Computed values

With DD-PBE0 on HSE06 geometries, we obtain for Ni substituting for Si in zinc-blende Si0.5Ge0.5 (space group No. 216) (an ordered alloy, charge -1, spin 1/2, about Cs symmetry, nucleus: Ni with 4 Ge at 2.29 to 2.35 Å, part of the defect and with the most spin) (remark: transition-metal guests' couplings missed their lab check; not the lowest state that a search found; not HSE06's ground state; the orbital term is left out, and may be large) a b(⁶¹Ni) (A∥ = a_iso + 2b) of 30.7 MHz.